{"compound": "wurtzite-structure GaN containing 16.7 at.% calcium and 16.7 at.% silicon relative to total cations", "system": "(0001) film, +2% epitaxial strain, one Ga₃₂Ca₈Si₈N₄₈ SQS supercell, single-domain state", "method": "DFT-LDA", "remark": "not checked against measurements", "piezoelectric stress constant e33 [C/m²]": 1.24, "piezoelectric stress constant e31 [C/m²]": -0.27, "piezoelectric stress constant e15 [C/m²]": -0.20, "piezoelectric stress constant e31,f of a clamped thin film [C/m²]": -0.73}